First-principles data

Within DFT-PBE, TiSiC2 (P63mc) is found to have an average electron effective mass of 0.67 m₀.

Within DFT-PBEsol, cubic titanium(IV) oxide (Fm-3m) is found to have an arithmetic mean of the Voigt and Reuss shear moduli of 87.44 GPa, an aggregate Young's modulus Y (VRH) of 236.8 GPa, an energy relative to the C2/m phase of 253.2 meV/atom and a Poisson's ratio (Hill) of 0.354. As measured, TiO2 (phase not stated) has a Young's modulus of 282 GPa (bulk). As measured, TiO2 (rutile, P42/mnm) has a shear modulus of 108.1 GPa (isotropic polycrystalline average). As measured, TiO2 (tetragonal) has a Poisson's ratio of 0.268 (polycrystal, 293 K).

InGaScN3 (I4mm) was studied in MACE-MPA-0 (machine-learned potential), where its volume equals 12.1 A^3/atom.

B1 lead monotelluride (at 1.5 GPa) was studied in DFT-PBEsol, where its a equals 6.378 angstrom, its density ρ equals 8.573 g/cc, its ⟨d_NN⟩ equals 3.189 angstrom, its min. Pb–1NN distance equals 3.189 angstrom, its longest Pb–X distance (X = first-shell neighbor) equals 3.189 angstrom and its volumetric strain equals -3.046 %. Measurements on PbTe (Fm-3m) at ambient pressure find a = 6.46 Å (single crystal, 300 K) and a density of 8.16 g/cm³ (300 K).

Within DFT-PBEsol, PSN (Amm2) (+1.5% axial strain along [100] at fixed cross-section) (remark: doubtful) is found to have an average electron effective mass of 0.98 m₀.

Within DFT-PBE, Al2NP (R3m) (remark: without LO-TO splitting) is found to have a highest Γ-point phonon frequency of 628 1/cm.

Within optB88-vdW, GeCSi6 (Cm) (-1.2% (100) biaxial strain) is found to have a density of states N(E) averaged over approximately E_F ± 0.2 eV of 0.090 states/eV per atom, an E(ε) − E(0) of 3.406 meV/atom and an average in-plane stress (tensile positive) of -2.413 GPa.

cadmium diphosphide (P21/c) was studied in DFT (r2SCAN), where its heat of formation equals -0.19 eV/atom.